DFT results

Compound  Case  Method  Remark  Dissolution energy at the most favourable site (referenced to the free gas, negative for binding, 5-cell median) [eV]
SiO2 (amorphous, ordinary density, from bond switching)  one H2 molecule  rev-vdW-DF2 on r2SCAN+rVV10 geometries  not checked against measurements; the glass is a bond-switching model  -0.12
hydrogenated a-Si containing 10 atomic percent hydrogen (represented by H12Si108)  one H2O molecule  PBE0-D3(BJ) on r2SCAN+rVV10 geometries  not checked against measurements; a learned potential made the glass; for the intact gas, which may also react with the glass  -0.44